Q: What does optB88-vdW//r2SCAN+rVV10 give for HfCl4 adsorbed on a full inhibitor layer of (dimethylamino)trimethylsilane (bound by SiMe3(NMe2) + H* → SiC3H9* + C2H7N; 3.4 per nm²) on amorphous InGaZnO4 with 6.9×10¹⁴ OH/cm² (simulation cell cross-section 1.16 nm²) (remark: not checked against measurements; one patch of a glass that a learned potential made; the slab has a lower form)?
A: The energy of molecular adsorption, with negative values meaning bound is -0.49 eV.

Q: What does rev-vdW-DF2//r2SCAN+rVV10 give for NH3 adsorbed on a full inhibitor layer of acetic acid (bound by AcOH + OH* → C2H3O2* + H2O; 3.4 per nm²) on amorphous SiO2 with 4.1 OH per nm² (1.45 nm² cell) (remark: r2SCAN+rVV10 missed its lab check on layers' densities and losses; one patch of a glass that a learned potential made; the slab has a lower form)?
A: The energy of molecular adsorption, with negative values meaning bound is -0.51 eV.

Q: What does rev-vdW-DF2//r2SCAN+rVV10 give for H2 adsorbed on a full inhibitor layer of HCOOH (bound by HCOOH + NH2* → CHO2* + NH3; 4.3 per nm²) on a-Si3N4 surface bearing 4.3 NH2 groups and 4.3 NH groups per nm² (simulation cell cross-section 1.16 nm²) (remark: r2SCAN+rVV10 missed its lab check on layers' densities and losses; one patch of a glass that a learned potential made; the slab has a lower form)?
A: The energy of molecular adsorption, with negative values meaning bound is -0.10 eV.

Task: estimate the HSE06-D3(BJ)//r2SCAN+rVV10 result for Mo(CO)6 adsorbed on a full inhibitor layer of acetic acid (bound by AcOH + OH* → C2H3O2* + H2O; 5.4 per nm²), less one molecule per cell, on amorphous Al2O3 with 7.2×10¹⁴ OH/cm² (simulation cell cross-section 1.11 nm²) (remark: not checked against measurements; one patch of a glass that a learned potential made; the reference layer relaxed to a lower form; the slab has a lower form).
Answer: energy of molecular adsorption, with negative values meaning bound -0.74 eV

Q: What does rev-vdW-DF2//r2SCAN+rVV10 give for bis(acetylacetonato)dicarbonylruthenium adsorbed on a full inhibitor layer of (dimethylamino)trimethylsilane (bound by SiMe3(NMe2) → SiC5H14N* + ½ H2; 1.9 per nm²) on bare Ru(0001) (1.57 nm² cell) (remark: not checked against measurements; the inhibitors move aside, over an unknown barrier)?
A: The energy of molecular adsorption, with negative values meaning bound is -0.83 eV.

Task: estimate the optB88-vdW//r2SCAN+rVV10 result for MoCl5 adsorbed on a full inhibitor layer of butanethiol (bound by BuSH + OH* → C4H9S* + H2O; 3.0 per nm²) on hydroxylated monoclinic ZrO2(-111), with 4.5 bridging OH per nm² (1.33 nm² cell) (remark: not checked against measurements).
Answer: energy of molecular adsorption, with negative values meaning bound -2.39 eV

Q: What does optB88-vdW//r2SCAN+rVV10 give for MoO2Cl2 adsorbed on a full inhibitor layer of butylphosphonic acid (bound by BuPO3H2 → PC4H10O3* + ½ H2; 5.4 per nm²) on Cu (111), bare (simulation cell cross-section 1.48 nm²) (remark: not checked against measurements)?
A: The energy of molecular adsorption, with negative values meaning bound is -0.42 eV.

Task: estimate the r2SCAN+rVV10 result for trimethylaluminium adsorbed on a full inhibitor layer of bis(dimethylamino)dimethylsilane (bound by SiMe2(NMe2)2 → SiC4H12N* + C2H6N*; 1.3 per nm²) on bare W(110) (1.48 nm² cell) (remark: not checked against measurements).
Answer: energy of molecular adsorption, with negative values meaning bound -0.56 eV

Task: estimate the rev-vdW-DF2//r2SCAN+rVV10 result for bis(cyclopentadienyl)ruthenium adsorbed on a full inhibitor layer of pyridine (bound by pyridine → C5H4N* + ½ H2; 4.5 per nm²), less one molecule per cell, on clean TiN(100) surface (simulation cell cross-section 1.78 nm²) (remark: not checked against measurements).
Answer: energy of molecular adsorption, with negative values meaning bound -0.50 eV

Task: estimate the HSE06-D3(BJ)//r2SCAN+rVV10 result for tetraisopropoxohafnium adsorbed on AlN(0001) with θ(NH2) = 0.75 and θ(NH3) = 0.25 per top-layer Al atom (simulation cell cross-section 1.00 nm²) (remark: not checked against measurements; crowded by its periodic images; the polar slab has an unscreened field).
Answer: energy of molecular adsorption, with negative values meaning bound -1.43 eV

Q: What does RPBE//r2SCAN+rVV10 give for tetrakis(dimethylamido)molybdenum adsorbed on bare Mo(110) (1.12 nm² cell) (remark: not checked against measurements; the adsorbed molecule has a nearly broken bond)?
A: The energy of molecular adsorption, with negative values meaning bound is -0.33 eV.

Q: What does rev-vdW-DF2//r2SCAN+rVV10 give for H2 adsorbed on a full inhibitor layer of acetylacetone (enol) (bound by Hacac + OH* → C5H7O2* + H2O; 3.3 per nm²) on amorphous HfO2 with 6.7×10¹⁴ OH/cm² (simulation cell cross-section 1.19 nm²) (remark: r2SCAN+rVV10 missed its lab check on layers' densities and losses; one patch of a glass that a learned potential made)?
A: The energy of molecular adsorption, with negative values meaning bound is -0.12 eV.

Task: estimate the r2SCAN+rVV10 result for tetrakis(tert-butoxo)hafnium adsorbed on Pt (111), bare (simulation cell cross-section 1.67 nm²) (remark: its electronic state is in doubt).
Answer: energy of molecular adsorption, with negative values meaning bound -2.79 eV

Q: What does rev-vdW-DF2//r2SCAN+rVV10 give for tetrakis(dimethylamido)hafnium adsorbed on a full inhibitor layer of bis(dimethylamino)dimethylsilane (bound by SiMe2(NMe2)2 → SiC4H12N* + C2H6N*; 1.3 per nm²) on bare TiSi2(001) in the C54 phase (simulation cell cross-section 1.57 nm²) (remark: not checked against measurements; the slab has a lower form)?
A: The energy of molecular adsorption, with negative values meaning bound is -0.61 eV.

Task: estimate the ωB97M-V//r2SCAN+rVV10 result for ethanol adsorbed on OH-terminated a-MoO3 (4.1 OH/nm²) as a model for molybdenum native oxide (simulation cell cross-section 1.46 nm²) (remark: not checked against measurements; one patch of a glass that a learned potential made).
Answer: energy of molecular adsorption, with negative values meaning bound -1.02 eV